Crystal; Symmetry; System; Method; Result
rhombohedral lanthanum ferrite; R-3c; ε_biax = +2.4% in the (0001) plane; r2SCAN; strain normal to the (0001) plane -1.621 %
NiPdIn4; P4/mmm; -; LAK; calculated band gap 0.00 eV
InCrO2; R-3m; -; PBEsol+DMFT; "largest lasting moment of a d shell in the paramagnet 2.925 μB; largest instantaneous moment of a d shell 3.066 μB"
La₂W₄Pb₂SiGeC₂; I4mm; -; PBEsol; "transverse speed of sound in a polycrystal 2.635 km/s; elastic Debye temperature 331.2 K"
Na2Li2SrP2; R-3m; -; PET-MAD-S 1.6 (machine-learned potential); "shear modulus (Hill average) 30.87 GPa; Young's modulus (Hill average) 72.18 GPa; elastic constant C11 89.53 GPa; elastic constant C12 17.36 GPa; elastic constant C13 14.82 GPa; elastic constant C33 60.25 GPa"
AlGaSe₅ (aluminum gallium selenide); I-4; -; r2SCAN; "lowest optical phonon at the zone centre (negative if imaginary) 90.80 cm⁻¹; mean electronic relative permittivity 8.649; long-wavelength refractive index (mean over directions) 2.941; birefringence (extraordinary less ordinary index) -0.647"
AuAs; I4/mmm; -; PBEsol; "density of states within about 0.2 eV of the Fermi level 0.402 states/eV per atom; mean Fermi velocity 9.875 10⁵ m/s; Drude plasma energy (mean over directions) 8.002 eV; Drude plasma energy (in the basal plane) 9.131 eV; Drude plasma energy (along c) 5.032 eV; resistivity times mean free path, ρλ (mean over directions) 8.977 10⁻¹⁶ Ω m²"
TiReS₂Te₂; P3m1; -; r2SCAN+D3(BJ)-ATM; volume 22.6 Å³ per atom
Sn5GeSi2C2; Cm; -; LDA; energy of formation 0.54 eV per atom
Rh-Pt-Ga compound Rh₃PtGa₂; P2/m; -; PBEsol; bulk modulus 236 GPa
La-Y-In-Cd compound LaYInCd; F-43m; -; MACE-MPA-0 (machine-learned potential); "shear modulus (Hill average) 21.57 GPa; Young's modulus (Hill average) 56.73 GPa; elastic constant C11 65.13 GPa; elastic constant C12 44.00 GPa; elastic constant C44 34.66 GPa; Poisson's ratio (Hill average) 0.315"
Ag-Cu-Al compound Ag₃CuAl₆; P-3m1; -; SevenNet-l3i5 (machine-learned potential); volume 16.4 Å³ per atom
calcium thioaluminate; I422; -; r2SCAN; bulk modulus 44 GPa
Zn2CdHgS3Se; Pm; -; HSE06; volume 23.5 Å³ per atom
Al₃P₂Sb; Imm2; -; PET-OMat-S (machine-learned potential); volume 23.6 Å³ per atom
Ca₂CoPtN₂ (calcium cobalt platinum nitride); Pmmm; -; HSE06; volume 15.6 Å³ per atom